PBE0-D3(BJ)/SMD//B3LYP-D4 predicts that the aqueous-phase H3PO4 attack that cleaves the Ti–O bond of the Ti-silicate model cluster Ti(OH)3-OSi(OH)3 (3 added explicit waters, c(etchant) = 1 mol/L, via initial addition of the new group to the metal) (remark: this method missed its lab check; the metal has fewer neighbors than in many solids, so may react far more easily than its film; the metal may hold too few waters; ωB97M-V's barriers on metals are below measured ones; forms with a further bridge, which can be much lower, were left out) has a ΔG‡ at 25 °C (maximum rise in G from the reactants or any prior on- or off-path minimum) of 44.4 kJ mol⁻¹ and a log10(k_Eyring/s⁻¹) per bond at 25 °C with 1 mol/L etchant of 5.0.
PBE0-D3(BJ)/SMD//B3LYP-D4 predicts that the aqueous etch step in which H2O breaks the Si-O bond of SiH2(OH)-OSiH3 (a cluster representing HSQ) (pure water, 3 explicit water molecules added, via the associative pathway) (remark: this method missed its lab check) has a Δ‡G at 25 °C (greatest increase from the reactants or any preceding local minimum) of 77.4 kJ mol⁻¹ and a lg(k/s⁻¹) per bond from Eyring theory in pure H2O at 25 °C of -0.8.
ωB97M-V/SMD//B3LYP-D4 predicts that Si–N bond cleavage in the silicon nitride cluster model Si(OH)3-NH2 by F⁻ with NH4⁺ in aqueous solution (associative mechanism, 3 additional explicit waters, preformed etchant complex at 1 mol/L) (remark: this method missed its lab check; ωB97M-V's Si-N barriers are far below those from measured etch rates) has a Δ‡G at 25 °C (greatest increase from the reactants or any preceding local minimum) of 40.8 kJ mol⁻¹ and a log₁₀(k_TST/s⁻¹) per bond (25 °C, [preassociated etchant] = 1 M) of 5.6.
LC-ωPBE-D3(BJ)/SMD//B3LYP-D4 predicts that Si-Sn bond oxidation in an aqueous medium with HO2⁻ as the oxidant (SiGeSn represented by a SiF3-SnH3 cluster) (1 M etchant, +3 explicit H2O, multi-step oxidation) (remark: this method missed its lab check; B3LYP-D4 and ωB97M-V disagree, so the saddle may be misplaced) has a ΔG‡ at 25 °C (maximum rise in G from the reactants or any prior on- or off-path minimum) of 66.1 kJ mol⁻¹ and a log10(k_Eyring/s⁻¹) per bond at 25 °C with 1 mol/L etchant of 1.2.
PBE0-D3(BJ)/SMD//B3LYP-D4 gives the aqueous-phase reaction of HF with SiH(SiH3)2-SiH3 (Si cluster model) that breaks the Si-Si bond (explicit solvation by 3 extra waters, 1 molar etchant, direct channel, not via an adduct) (remark: this method missed its lab check) a Δ‡G at 25 °C (greatest increase from the reactants or any preceding local minimum) of 125.9 kJ mol⁻¹ and a log10(k_Eyring/s⁻¹) per bond at 25 °C with 1 mol/L etchant of -9.3.
DLPNO-CCSD(T)/CBS//B3LYP-D4 plus ωB97M-V/SMD solvation predicts that the aqueous cleavage of the Si-Si bond of SiH3-SiH3 (a cluster model of silicon) by F⁻ with NH4⁺ (3 further explicit waters, etchant at 1 mol/L, its parts already together, a second alternative to the lowest path found, associative path) (remark: this method missed its lab check) has a Δ‡G at 25 °C (greatest increase from the reactants or any preceding local minimum) of 111.4 kJ mol⁻¹.
ωB97M-V/SMD//B3LYP-D4 gives F⁻-mediated splitting of YF2(H2O)-OY(OH)2(H2O) (Y2O3 model cluster) at its Y–O bond under aqueous conditions (3 added explicit waters, c(etchant) = 1 mol/L, via initial addition of the new group to the metal) (remark: this method missed its lab check; the metal has fewer neighbors than in many solids, so may react far more easily than its film; the metal may hold too few waters; ωB97M-V's barriers on metals are below measured ones; forms with a further bridge, which can be much lower, were left out) a Δ‡G at 25 °C (greatest increase from the reactants or any preceding local minimum) of 46.4 kJ mol⁻¹ and a log10(k_Eyring/s⁻¹) per bond at 25 °C with 1 mol/L etchant of 4.7.
ωB97M-V/C-PCM//B3LYP-D4 gives the Si-N bond-breaking reaction in wet etching of silicon nitride (modeled as a Si(NH2)2(OH)-NHSiH3 cluster) by aqueous OH⁻ with N(CH3)4⁺ (3 additional explicit water molecules, 1 M preassociated etchant, alternative associative pathway, not the lowest path found) (remark: this method missed its lab check; ωB97M-V's Si-N barriers are far below those from measured etch rates) a Δ‡G at 25 °C (greatest increase from the reactants or any preceding local minimum) of 56.5 kJ mol⁻¹.
LC-ωPBE-D3(BJ)/SMD//B3LYP-D4 predicts that the aqueous cleavage of the Si-Si bond of SiH-Si across the dimer of a nine-atom cage cut from Si(100) and capped with H (a cluster model of silicon) by F⁻ (3 added explicit waters, c(etchant) = 1 mol/L, associative path instead of the lowest path located) (remark: this method missed its lab check; rough, as a constrained structure stands in for a saddle) has a Δ‡G at 25 °C (greatest increase from the reactants or any preceding local minimum) of 101.5 kJ mol⁻¹.
PBE0-D3(BJ)/SMD//B3LYP-D4 predicts that the wet-chemical oxidation of SiGe by aqueous peracetic acid as modeled at the Si-H bond of the Si(GeH3)2(OH)-H cluster (alternative to the lowest reaction path found, via single-step oxidation, 3 extra explicit waters, c(etchant) = 1 mol/L) (remark: this method missed its lab check) has a Δ‡G at 25 °C (greatest increase from the reactants or any preceding local minimum) of 96.5 kJ mol⁻¹.
ωB97M-V/SMD//B3LYP-D4 gives the hydrolytic splitting of the SiF3-OB(OH)2 cluster (borosilicate glass model) at its Si-O linkage by H3O⁺ in acidic aqueous solution (associative pathway, 3 additional explicit waters, etchant concentration 1 mol/L) (remark: this method missed its lab check; a lower path may exist; probably too high, as the hydronium must stay beside the bond) a Δ‡G at 25 °C (greatest increase from the reactants or any preceding local minimum) of 65.4 kJ mol⁻¹, a log10(k_Eyring/s⁻¹) per bond at 25 °C with 1 mol/L etchant of 1.3 and a log_10 of the second-order transition-state theory rate constant per bond in M⁻¹ s⁻¹ (25 °C, dilute limit) of 1.3.
PBE0-D3(BJ)/SMD//B3LYP-D4 gives the splitting of the B–O bond of BF2-OSi(OH)3 (a molecular model of borosilicate glass) on reaction with H3PO4 in water (associative pathway, 3 additional explicit waters, etchant concentration 1 mol/L) (remark: this method missed its lab check; rough, as its top isn't a saddle) a Δ‡G at 25 °C (greatest increase from the reactants or any preceding local minimum) of 71.9 kJ mol⁻¹ and a log10(k_Eyring/s⁻¹) per bond at 25 °C with 1 mol/L etchant of 0.2.